Simulation summary

| Compound | Symmetry | Theory | Volume [Å³/atom] |
|---|---|---|---|
| HfNiRhIn | F-43m | PBEsol | 15.8 |